{"formula": "PuO2(SO4)", "sg": "P21/c", "xc": "r2SCAN shifted to the HSE06 gap", "refractive index n (λ → ∞)": 1.77, "ε_inf": 3.15, "index of refraction at 589 nm": 1.84, "birefringence Δn at long wavelengths": 0.070, "Δn at 589 nm": 0.044, "V-number": 13}
{"formula": "HgGa2Se3S", "sg": "P1", "xc": "r2SCAN+rVV10", "elastic shear modulus [GPa]": 22.0, "elastic modulus [GPa]": 56.2, "lateral contraction ratio ν": 0.28, "ρ [g cm⁻³]": 5.84, "bulk modulus [GPa]": 42.2, "universal anisotropy factor A_U": 1.1}
{"formula": "La3CSb", "sg": "Pm-3m", "xc": "r2SCAN+rVV10", "free-carrier plasma energy without interband screening [eV]": 4.24, "lowest plasmon energy ħω_pl [eV]": 11.08, "total solar absorptance of an opaque surface [%]": 53, "T_lum (film thickness 10 nm) [%]": 55, "average interband dielectric loss factor ε″ over the 800–2500 nm band": 20}
{"formula": "CaMgCu10", "sg": "Pmmm", "xc": "r2SCAN meta-GGA", "principal EFG component V_zz at the Ca site [×10²¹ V/m²]": 2.47, "asymmetry parameter η of the Ca EFG tensor": 0.03, "Ca NQCC (absolute value) [MHz]": 2.43, "highest-frequency Ca NQR line [MHz]": 0.521, "principal EFG component V_zz at the Mg site [×10²¹ V/m²]": 1.69, "asymmetry parameter η of the Mg EFG tensor": 0.02}
{"formula": "TiNiSb", "sg": "F-43m", "case": "Mössbauer signal from 121Sb nuclei", "xc": "r2SCAN meta-GGA", "Sb IS vs. InSb [mm/s]": 2.88, "Sb quadrupole coupling constant [mm/s]": 0.12, "principal EFG component V_zz at the Sb site [×10²¹ V/m²]": -0.26, "asymmetry parameter η of the Sb EFG tensor": 0.00}
{"formula": "Sr2Pt2Al", "sg": "Immm", "xc": "r2SCAN meta-GGA", "Al NQCC (absolute value) [MHz]": 11.8, "highest-frequency Al NQR line [MHz]": 3.43}
{"formula": "BaGeS3", "sg": "C2/m", "xc": "r2SCAN+rVV10", "second-order elastic constant C46 [GPa]": 3.6}
{"formula": "ZrAuZn4", "sg": "P6/mmm", "xc": "r2SCAN meta-GGA", "450 nm reflectance [%]": 40, "550 nm reflectance [%]": 52, "633 nm reflectance [%]": 55, "650 nm reflectance [%]": 55}
{"formula": "MgZr2Ga2", "sg": "P4/mbm", "xc": "r2SCAN meta-GGA", "450 nm reflectance [%]": 48, "550 nm reflectance [%]": 53, "633 nm reflectance [%]": 58, "650 nm reflectance [%]": 58}
{"formula": "Ag4BrCl2F", "sg": "Pmn21", "xc": "r2SCAN meta-GGA", "r2SCAN band gap without spin-orbit coupling [eV]": 1.19}
{"formula": "Tl3Sm3NpS8", "sg": "R-3m", "xc": "HSE06 hybrid DFT", "remark": "4f levels left out", "calculated E_g [eV]": 1.78}
{"formula": "C14H10BrNS", "sg": "P-1", "xc": "r2SCAN+rVV10 shifted to the HSE06 gap", "n(589 nm) at 20° from the b axis": 1.81, "589 nm refractive index for polarization 30° off the c-axis": 1.99, "principal refractive index at 589 nm (27° from a)": 2.04}
{"formula": "MgMn4O8", "sg": "Pc", "xc": "r2SCAN+U", "asymptotic Curie temperature [K]": 33}
{"formula": "BiAuS2", "sg": "P1", "xc": "r2SCAN shifted to the HSE06 gap + SOC", "refractive index n (λ → ∞)": 3.48, "ε_inf": 12.1, "index of refraction at 589 nm": 4.30, "birefringence Δn at long wavelengths": 0.133, "Δn at 589 nm": 0.532, "threshold energy for direct absorption of 1 per micrometer [eV]": 1.05}
{"formula": "Au2(SeO3)2(SeO4)", "sg": "Cmc21", "xc": "r2SCAN+rVV10", "rate of change of the band gap with pressure [meV/GPa]": 15.4, "calculated volume deformation potential of the band gap a_V [eV]": -0.55, "calculated V(∂E_g^dir/∂V) [eV]": -0.50, "bulk modulus [GPa]": 35.8}
{"formula": "C8H28Cl8N4O2Sn", "sg": "P-1", "xc": "r2SCAN+rVV10", "tin 5p occupation number per atom": 1.1, "Sn 5p-band center vs. VBM (occupied states) [eV]": -2.87, "carbon 2p occupation number per atom": 2.9, "C 2p-band center vs. VBM (occupied states) [eV]": -5.04, "oxygen 2p occupation number per atom": 5.0, "O 2p-band center vs. VBM (occupied states) [eV]": -3.23}
{"formula": "LiZnF3", "sg": "R3c", "xc": "r2SCAN meta-GGA", "principal EFG component V_zz at the Li site [×10²¹ V/m²]": 0.047, "asymmetry parameter η of the Li EFG tensor": 0.00, "Li NQCC (absolute value) [MHz]": 0.046, "highest-frequency Li NQR line [MHz]": 0.023, "principal EFG component V_zz at the Zn site [×10²¹ V/m²]": 0.96, "asymmetry parameter η of the Zn EFG tensor": 0.00}
{"formula": "CaCuCrSe3", "sg": "P21/m", "xc": "r2SCAN meta-GGA", "electron effective mass along the b axis [m_e]": 0.75, "m_e* along a [m_e]": 1.1}
{"formula": "Nb3SCl7", "sg": "P3m1", "xc": "r2SCAN+rVV10", "average Nb Bader charge [e]": 1.68, "average S Bader charge [e]": -0.83, "average Cl Bader charge [e]": -0.60}
{"formula": "CoMoSeO6", "sg": "P21212", "xc": "r2SCAN+U+rVV10 shifted to the HSE06 gap", "threshold energy for direct absorption of 1 per micrometer [eV]": 4.07, "calculated absorption threshold measured from the band-gap energy [eV]": 0.28, "threshold energy for direct absorption of 10 per micrometer [eV]": 4.32, "optical absorption coefficient for vertical transitions at a wavelength of 589 nm [per μm]": 0.00, "theoretical maximum power conversion efficiency of a 0.5 μm thick solar cell from direct absorption [%]": 0.0}
{"formula": "Ba3GeSe5", "sg": "Pnma", "xc": "r2SCAN+rVV10 shifted to the HSE06 gap", "refractive index n (λ → ∞)": 2.41, "ε_inf": 5.80, "index of refraction at 589 nm": 2.59, "birefringence Δn at long wavelengths": 0.073, "Δn at 589 nm": 0.137, "threshold energy for direct absorption of 1 per micrometer [eV]": 2.56}
{"formula": "Y3Bi2Sb", "sg": "P-3m1", "xc": "r2SCAN+rVV10", "plasma frequency [eV]": 2.25, "root mean square (RMS) electron velocity on the Fermi surface [×10⁵ m/s]": 7.18, "λ × ρ_0 [×10⁻¹⁶ Ω m²]": 71.6, "lowest plasma frequency ω_p [eV]": 2.22, "maximum plasma frequency [eV]": 2.26, "ρλ product along the best axis [×10⁻¹⁶ Ω m²]": 70.6}
{"formula": "Ba3Mg2Bi2Sb2", "sg": "C2/m", "xc": "r2SCAN+rVV10", "barium 5p occupation number per atom": 6.0, "Ba 5p-band center vs. E_F (occupied states) [eV]": -13.74, "bismuth 6s occupation number per atom": 1.8, "Bi 6s-band center vs. E_F (occupied states) [eV]": -10.15, "bismuth 6p occupation number per atom": 4.9, "Bi 6p-band center vs. E_F (occupied states) [eV]": -1.56}
{"formula": "FeGe2", "sg": "C2/m", "xc": "r2SCAN meta-GGA", "net magnetic moment μ [Bohr magnetons per atom]": 0.00}
{"formula": "Sc4Au2In5", "sg": "P2/m", "xc": "r2SCAN meta-GGA", "scandium 3d occupation number per atom": 1.9, "Sc 3d-band center vs. E_F (occupied states) [eV]": -1.97, "gold 5d occupation number per atom": 9.5, "Au 5d-band center vs. E_F (occupied states) [eV]": -5.52, "indium 5s occupation number per atom": 1.2, "In 5s-band center vs. E_F (occupied states) [eV]": -5.68}
{"formula": "NiCu3", "sg": "Pnma", "xc": "r2SCAN meta-GGA", "elastic shear modulus [GPa]": 63.6, "elastic modulus [GPa]": 171, "lateral contraction ratio ν": 0.34, "ρ [g cm⁻³]": 9.29, "bulk modulus [GPa]": 179, "universal anisotropy factor A_U": 0.34}
{"formula": "Cu2AuZn", "sg": "I-4m2", "xc": "r2SCAN meta-GGA", "calculated E_g [eV]": 0.00}
{"formula": "CoGa2TiO6", "sg": "R3", "xc": "r2SCAN+U", "titanium 3d occupation number per atom": 1.8, "Ti 3d-band center vs. VBM (occupied states) [eV]": -3.77, "oxygen 2p occupation number per atom": 5.0, "O 2p-band center vs. VBM (occupied states) [eV]": -3.15}
{"formula": "LiCdInBr4", "sg": "P21/m", "xc": "r2SCAN+rVV10", "average Li Bader charge [e]": 0.89, "average Cd Bader charge [e]": 1.04, "average In Bader charge [e]": 0.77, "average Br Bader charge [e]": -0.68}
{"formula": "K2HgF6", "sg": "P-3m1", "xc": "HSE06 hybrid DFT", "calculated E_g [eV]": 2.38}
{"formula": "BaSe2", "sg": "I41/amd", "xc": "r2SCAN+rVV10", "effective mass of conduction electrons within the a–b plane [m_e]": 0.64, "electron effective mass along [001] [m_e]": 0.22}
{"formula": "Mg6AgIn2", "sg": "C2/m", "xc": "r2SCAN meta-GGA", "bulk modulus [GPa]": 48}